Simulation summary

Task: estimate the DFT (PBEsol) result for AgCdInSb2 [Cmc21] (+2% (001) biaxial strain).
Answer: density of states within about 0.2 eV of the Fermi level 0.401 states/eV per atom

Task: estimate the DFT (PBE) result for Ti2CO [P-6m2].
Answer: density of states within about 0.2 eV of the Fermi level 0.434 states/eV per atom and mean Fermi velocity 2.643 10⁵ m/s

Task: estimate the DFT (r2SCAN) result for LuRu3C [Pm-3m] (+1.2% (110) biaxial strain).
Answer: density of states within about 0.2 eV of the Fermi level 0.579 states/eV per atom, energy relative to the unstrained cell 5.774 meV/atom and mean in-plane stress, positive in tension 5.405 GPa

Task: estimate the DFT (PBEsol) result for FeCoPtNi [Pmmm] (uniaxial [001] strain of +1.6%).
Answer: density of states within about 0.2 eV of the Fermi level 0.720 states/eV per atom, spin polarisation near the Fermi level -45.97 %, largest spin moment on one atom 2.888 μB and energy relative to the unstrained cell 2.041 meV/atom

Q: What does DFT (PBE) give for Pb2BiNbO6 [P4/mmm]?
A: The density of states within about 0.2 eV of the Fermi level is 0.158 states/eV per atom.

Q: What does DFT (PBEsol) give for CoTe [P63/mmc] (at 2 GPa)?
A: The density of states within about 0.2 eV of the Fermi level is 0.715 states/eV per atom and the mean Fermi velocity is 3.858 10⁵ m/s.

Task: estimate the DFT (PBE) result for Co2P [Fm-3m].
Answer: density of states within about 0.2 eV of the Fermi level 0.543 states/eV per atom, mean Fermi velocity 4.738 10⁵ m/s, shear modulus (Hill average) 112.3 GPa, Young's modulus (Hill average) 288.4 GPa, elastic constant C11 427.2 GPa and elastic constant C12 119.2 GPa

Task: estimate the DFT (LDA) result for TiMoSi2 [Pmm2] ((001) biaxial strain, ε∥ = +1.5%, ε⊥ = 0).
Answer: density of states within about 0.2 eV of the Fermi level 0.471 states/eV per atom, mean Fermi velocity 5.163 10⁵ m/s, energy relative to the unstrained cell 8.650 meV/atom and mean in-plane stress, positive in tension 6.668 GPa

Task: estimate the WC result for Hf4CN3 [Pmmm].
Answer: density of states within about 0.2 eV of the Fermi level 0.286 states/eV per atom

Q: What does DFT (PBE) give for PbAl2SnO6 [P4/mmm] (remark: doubtful)?
A: The density of states within about 0.2 eV of the Fermi level is 0.189 states/eV per atom.

Task: estimate the WC result for B2 NiAl [Pm-3m] (-2.4% uniaxial strain along [001]).
Answer: density of states within about 0.2 eV of the Fermi level 0.423 states/eV per atom and mean Fermi velocity 7.270 10⁵ m/s

Q: What does DFT (PBE) give for Cu3Au-type Ni3Pt?
A: The density of states within about 0.2 eV of the Fermi level is 1.520 states/eV per atom, the mean Fermi velocity is 2.663 10⁵ m/s, the spin polarisation near the Fermi level is -66.56 % and the largest spin moment on one atom is 0.727 μB.

Task: estimate the WC+SOC result for an atomically thin sheet of NbSSe (strained +0.75% along both in-plane axes).
Answer: density of states within about 0.2 eV of the Fermi level 0.935 states/eV per atom

Task: estimate the DFT (LDA) result for Hf3ZrCN3 [R3m] (uniaxial [0001] strain of +0.5%).
Answer: density of states within about 0.2 eV of the Fermi level 0.275 states/eV per atom, energy relative to the unstrained cell 0.366 meV/atom and uniaxial stress, positive in tension 1.974 GPa

Task: estimate the DFT (PBEsol) result for bct Sn [I4/mmm].
Answer: density of states within about 0.2 eV of the Fermi level 0.517 states/eV per atom, mean Fermi velocity 15.54 10⁵ m/s, elastic constant C11 66.59 GPa, elastic constant C12 50.10 GPa, elastic constant C13 54.29 GPa and elastic constant C33 50.20 GPa

Task: estimate the DFT (r2SCAN) result for TaWSSe3 [P3m1].
Answer: density of states within about 0.2 eV of the Fermi level 0.419 states/eV per atom